Calculations on In on Hf's site next to interstitial Li in monoclinic HfO2 in P21/c (in its lowest form at each charge) with HSE06 (remark: not checked against measurements) yield a change in formation energy at a hydrostatic volume change of -1.5% (charge 0) of 99 meV, a change in formation energy at a hydrostatic volume change of +1.5% (charge 0) of -101 meV, a change in formation energy at -2% biaxial strain in the (001) plane (charge 0) of 156 meV, a change in formation energy at +2% biaxial strain in the (001) plane (charge 0) of -158 meV, a change in formation energy at -1% strain under uniaxial stress along [100] (charge 0) of 51 meV and a change in formation energy at +1% strain under uniaxial stress along [100] (charge 0) of -54 meV.

Calculations on the C_i–Al_C center in cubic C in No. 227 (ground-state configuration in each charge state) with HSE06 (remark: the spin is unsure) yield a change in formation energy at a hydrostatic volume change of -1.5% (charge -1, Fermi level at the valence band top) of 909 meV, a change in formation energy at a hydrostatic volume change of +1.5% (charge -1, Fermi level at the valence band top) of -890 meV, a change in formation energy at -2% biaxial strain in the (001) plane in the most favourable orientation (charge -1, Fermi level at the valence band top) of 1209 meV, a change in formation energy at +2% biaxial strain in the (001) plane in the most favourable orientation (charge -1, Fermi level at the valence band top) of -2746 meV, a change in formation energy at -1% strain under uniaxial stress along [110] in the most favourable orientation (charge -1, Fermi level at the valence band top) of 257 meV and a change in formation energy at +1% strain under uniaxial stress along [110] in the most favourable orientation (charge -1, Fermi level at the valence band top) of -751 meV.

With HSE06, we obtain for the N_i–Y_Al center in 2H-AlN (ground-state configuration in each charge state) (remark: not checked against measurements) a change in formation energy at a hydrostatic volume change of -1.5% (charge -1, Fermi level at the valence band top) of 444 meV, a change in formation energy at a hydrostatic volume change of +1.5% (charge -1, Fermi level at the valence band top) of -433 meV, a change in formation energy at -2% biaxial strain in the (001) plane (charge -1, Fermi level at the valence band top) of 1456 meV, a change in formation energy at +2% biaxial strain in the (001) plane (charge -1, Fermi level at the valence band top) of -1397 meV, a change in formation energy at -1% strain under uniaxial stress along [100] in the most favourable orientation (charge -1, Fermi level at the valence band top) of 252 meV and a change in formation energy at +1% strain under uniaxial stress along [100] in the most favourable orientation (charge -1, Fermi level at the valence band top) of -263 meV.